First-principles data

Calculations on the V_Ru⁰ defect in CaRu₂Zn₂B (space group P4/mmm, tetragonal) (vs. pure elements, 24 atoms/cell) with SCAN+rVV10 (remark: doubtful: it includes the strain energy of another functional's geometry) yield a formation energy of 2.22 eV.